DFT results

formula & case & functional & remark & neutral F removal energy at frozen geometry [eV] \\
\hline
Cl-terminated Si(111) (initially one Cl per surface Si) with 5.2 Cl atoms per nm² replaced by F & recoil ejection of F from the surface, kick along the outward normal to the F atom, which has 1 F-Si bond to the surface and lies 0.45 Å below the highest atom, 1.15 nm² cell at 0 K & r2SCAN+rVV10 on r2SCAN geometries & the same calculation in r2SCAN missed its lab check on differences between elements' cohesive energies & 5.78 \\